{"formula": "SrSiF6", "sg": "R-3", "xc": "G0W0@r2SCAN, before the exciton", "calculated G0W0 band gap without excitonic effects [eV]": 12.78}